Calculated properties

Task: estimate the r2SCAN result for BAs (F-43m) with Sn replacing 1.56% of the B atoms (5.7×10²⁰ cm⁻³) (neutral dopants in a periodic supercell, undoped r2SCAN lattice parameters, without SOC) (remark: the same calculation in HSE06 missed its lab check).
Answer: ε_F − ε_v 1.479 eV, optical effective mass of the conduction electrons 0.335 m_e and unscreened Drude plasma energy 1.53 eV

Task: estimate the HSE06 on r2SCAN geometries result for MgZnO2 (Pmc21) with 12.5% of the Mg sites occupied by Si (2.6×10²¹ cm⁻³) (atomically ordered alloy, neutral dopants on a regular lattice, r2SCAN cell of the dopant-free crystal, SOC off) (remark: this method missed its lab check; the Fermi level is uncertain).
Answer: ε_F − ε_v 5.585 eV and doping-induced increase in optical bandgap 1.777 eV